[r²SCAN-D4/SMD//B3LYP-D4] aqueous cleavage of the Si-O bond of Si(OH)3-OB(OH)2 (a cluster model of borosilicate glass) by F⁻ with NH4⁺, 3 additional explicit water molecules, 1 M preassociated etchant, associative pathway (remark: this method missed its lab check): ΔG‡ at 25 °C (maximum rise in G from the reactants or any prior minimum) = 47.2 kJ mol⁻¹, log10(k_Eyring/s⁻¹) per bond at 25 °C with 1 mol/L pre-associated etchant = 4.5
[ωB97M-V/C-PCM//B3LYP-D4] aqueous-phase rupture of the Si–O linkage by H2O in hafnium silicate modeled as the cluster SiF3-OHf(OH)3, extra explicit H2O: 3, medium: pure water, path: associative, not the lowest found (remark: this method missed its lab check; the metal has fewer neighbors than in many solids, so may react far more easily than its film; the metal may hold too few waters; forms with a further bridge, which can be much lower, were left out): ΔG‡ at 25 °C (maximum rise in G from the reactants or any prior minimum) = 45.5 kJ mol⁻¹
[ωB97M-V/C-PCM//B3LYP-D4] HF-induced splitting of Ge(SiH3)(OH)F-SiH3 (SiGe model cluster) at its Ge–Si bond under aqueous conditions, 3 additional explicit H₂O, etchant at 1 mol L⁻¹, associative reaction path (remark: this method missed its lab check; ωB97M-V's barriers for Ge and SiGe are far above those from measured etch rates): ΔG‡ at 25 °C (maximum rise in G from the reactants or any prior minimum) = 173.9 kJ mol⁻¹, per-bond log10 TST rate (rate in s⁻¹) for 1 M etchant at T = 25 °C = -17.7
[LC-ωPBE-D3(BJ)/SMD//B3LYP-D4] H3PO4-induced splitting of GaF2(H2O)-NHGa(OH)2(H2O) (GaN model cluster) at its Ga–N bond under aqueous conditions, 3 additional explicit waters, etchant concentration 1 mol/L, via initial coordination of the entering group to the metal (remark: this method missed its lab check; the metal has fewer neighbors than in many solids, so may react far more easily than its film; the metal may hold too few waters; ωB97M-V's barriers on metals are below measured ones; forms with a further bridge, which can be much lower, were left out): ΔG‡ at 25 °C (maximum rise in G from the reactants or any prior minimum) = 69.4 kJ mol⁻¹, per-bond log10 TST rate (rate in s⁻¹) for 1 M etchant at T = 25 °C = 0.6
[LC-ωPBE-D3(BJ)/SMD//B3LYP-D4] the aqueous cleavage of the Ga-As bond of Ga(OH)2(H2O)-AsH2 (a cluster model of GaAs) by HF, 6 further explicit waters, etchant at 1 mol/L, a path on which the metal first binds the new group (remark: this method missed its lab check; the metal has fewer neighbors than in many solids, so may react far more easily than its film; the metal may hold too few waters; ωB97M-V's barriers on metals are below measured ones): ΔG‡ at 25 °C (maximum rise in G from the reactants or any prior minimum) = 58.3 kJ mol⁻¹, per-bond log10 TST rate (rate in s⁻¹) for 1 M etchant at T = 25 °C = 2.6
[ωB97M-V/C-PCM//B3LYP-D4] aqueous Si-Ge scission with HF2⁻ as the etching species (Si(OH)3-Ge(SiH3)3 cluster for SiGe), 3 additional explicit H₂O, etchant at 1 mol L⁻¹, associative reaction path (remark: this method missed its lab check; ωB97M-V's barriers for Ge and SiGe are far above those from measured etch rates): ΔG‡ at 25 °C (maximum rise in G from the reactants or any prior minimum) = 52.0 kJ mol⁻¹, per-bond log10 TST rate (rate in s⁻¹) for 1 M etchant at T = 25 °C = 3.7
[ωB97M-V/C-PCM//B3LYP-D4] aqueous-phase H2O2 oxidation of the SiF3-SiH(SiH3)2 cluster model of Si at its Si-Si bond, 1 M etchant, +3 explicit H2O, multi-step oxidation (remark: this method missed its lab check): ΔG‡ at 25 °C (maximum rise in G from the reactants or any prior minimum) = 71.1 kJ mol⁻¹, per-bond log10 TST rate (rate in s⁻¹) for 1 M etchant at T = 25 °C = 0.3
[ωB97M-V/SMD//B3LYP-D4] Si nitride Si-N scission by HCl (Si(NH2)2F-NHSiH3 cluster, aqueous phase), with 3 extra waters treated explicitly, 1 mol L⁻¹ preassembled etchant, via an associative path other than the lowest path identified (remark: this method missed its lab check; ωB97M-V's Si-N barriers are far below those from measured etch rates): ΔG‡ at 25 °C (maximum rise in G from the reactants or any prior minimum) = 73.8 kJ mol⁻¹